DFT results

When orthorhombic yttrium indate(001) (5.5 Å slab) is calculated with PBEsol, the calculated lowest direct bandgap is 2.031 eV.

We ran r2SCAN+SOC on the V(Cu)⁰ defect (next to 12 Cu) in Ag4Cu3 (space group No. 166) (supercell of 28 atoms) and found that its D(E) averaged from about 0.4 eV below to about 0.4 eV above E_F is 0.276 states/eV per atom.

When Ti6MoCo5 (space group Immm) is calculated with PBEsol, the cell length a is 4.190 angstrom, the b-axis lattice constant is 5.961 angstrom, the lattice constant c is 12.56 angstrom, the theoretical density is 7.175 g/cm3, the average nearest-neighbor distance ⟨d_NN⟩ is 2.537 angstrom and the shortest interatomic distance is 2.519 angstrom.

When the In(Zn) defect in zinc metasilicate (space group No. 160) (on 1 of 7 sublattice sites) is calculated with PBEsol (remark: doubtful), the substitution energy is 1.03 eV.

We ran rVV10 on Mg5Cu(10-10) (space group No. 189) (18.4 Å slab) and found that its workfunction is 3.56 eV.

We ran optB88-vdW on Sr2MnO3F(100) (space group No. 129) (5.7 Å slab) (remark: not the ground state) and found that its D(E) averaged from about 0.2 eV below to about 0.2 eV above E_F is 0.122 states/eV per atom, its spin polarisation of the electronic states near the Fermi level is 100 % and its highest spin magnetic moment among all atomic sites is 3.514 Bohr magnetons.

When LaIr2Ge (space group I41/amd) is calculated with MACE-MPA-0 (machine-learned potential), the E_form is -0.77 eV atom⁻¹.

When the As(Ga)⁰ defect (site 1 of 6) in Ga8As5Sb3 (space group No. 25) (supercell of 32 atoms) is calculated with r2SCAN, the total magnetic moment per cell is 0.072 Bohr magnetons and the highest spin magnetic moment among all atomic sites is 0.011 Bohr magnetons.

We ran HSE06 on the B(C) defect (next to 3 Nb and 2 Ta) in TaNbC2 (space group No. 187) (on 1 of 16 sublattice sites) (remark: doubtful: it includes the strain energy of another functional's geometry) and found that its substitution energy is 0.47 eV.

We ran PBEsol on the Sb(Bi) defect (site 2 of 2) in Ba8Bi5Te (space group No. 82) (on 1 of 10 sublattice sites) and found that its substitution energy is -0.23 eV.

When Hf3Zr3VBi2 (space group P31m) is calculated with HSEsol (remark: doubtful: the average over energy may be far from the value at the Fermi level itself, and can even change the other way), the D(E) averaged from about 0.4 eV below to about 0.4 eV above E_F is 0.600 states/eV per atom.

We ran optB88-vdW on a (001) film of Rh4Pd (about 14 Å thick ({110} on the underlying cubic axes), with Pt for the outermost Rh) and found that its D(E) averaged from about 0.2 eV below to about 0.2 eV above E_F is 1.714 states/eV per atom.

We ran RPA@r2SCAN on NaLiTi2Ir2Sn2 (space group No. 115) and found that its ΔE_mix vs. F-43m LiTiIrSn and F-43m NaTiIrSn is 10.10 meV per atom.

We ran r2SCAN on the Zr(In) defect (site 2 of 2) in Zn3In2Se6 (space group No. 146) (on 1 of 6 sublattice sites) and found that its substitution energy is -0.56 eV.

When the Au(Mg) defect (site 2 of 3) in Mg3MoO6 (space group No. 146) (8.33% Au-doped) is calculated with r2SCAN, the cell length a is 5.157 angstrom, the lattice constant c is 13.93 angstrom, the mean dopant–neighbour distance over the 6 closest atoms is 2.231 angstrom and the ΔV_atom/V_atom is 2.175 %.

When RbLi2AcSb2 (space group C2/m) is calculated with HSE06, the incompressibility is 25 GPa.